Compound & System & Method & Remark & Segregation energy from the sixth atomic layer to the second atomic layer (negative if favourable) [eV] & Segregation energy from the sixth atomic layer to the fourth atomic layer (negative if favourable) [eV] \\
\hline
AlN(000-1) surface with hydrogen adatoms & neutral In atom on Al's site, H on three top atoms in four, 1.00 nm² cell & ωB97M-V//r²SCAN+rVV10 & r2SCAN+rVV10 missed its lab check & -0.20 & -0.14 \\
clean InAs(111)B(2×2) slab & neutral Al atom on In's site, 1.92 nm² cell & ωB97M-V//r²SCAN+rVV10 & r2SCAN+rVV10 missed its lab check & -0.10 & 0.09 \\
bare GaN(0001)-2×2 surface with Ga adatoms & neutral S atom on N's site, 1.05 nm² cell & r²SCAN+rVV10 & this method missed its lab check; may include the trapping of the dopant's carrier; the polar slab has an unscreened field & -1.67 & -0.45 \\